[r2SCAN+rVV10] β-SO3 [P21/c]: E_f = -1.1 eV per atom; vs experiment: formation enthalpy = -454.51 kJ/mol (beta)
[HSE06] orthorhombic LuSBr [Pmmn, #59]: calculated Eg^dir = 3.90 eV
[r2SCAN+rVV10] Na3YV2O8 [P-3m1]: ρ_calc = 3.22 g/cm³, decomposition energy (negative if stable) = 73 meV per atom, atomisation energy per atom = 5.59 eV per atom
[HSE06] orthorhombic PbSnSeS [Pmc2₁, #26]: calculated E_gap = 1.4 eV
[r²SCAN] Li2MnOSe [P42/mmc]: ρ_calc = 4.17 g/cm³, decomposition energy (negative if stable) = 8 meV per atom, atomisation energy per atom = 3.97 eV per atom
[r²SCAN] Rb2Te3 [Pmmn]: E_f = -0.9 eV per atom
[r2SCAN+U] tetragonal Ba₂VSi₂O₇I [P4bm, #100]: ρ_calc = 4.92 g/cm³, decomposition energy (negative if stable) = 65 meV per atom
[r²SCAN] tetragonal Ta₄C₂N [I4/mmm, #139]: net magnetic moment μ = 0.0 μB per atom